Computed values

When Ca2 Mn2 O8 Ti1 in C2/m is calculated with r²SCAN (remark: doubtful), the hole mass (harmonic mean over directions) is 5.623 m_e.